DFT (r2SCAN) predicts that CuRhZr$_4$ [No. 123] has a mean Bader basin volume (Zr) of 17.9 Å³, a mean Bader basin volume (Rh) of 23.0 Å³ and a mean Bader basin volume (Cu) of 20.0 Å³.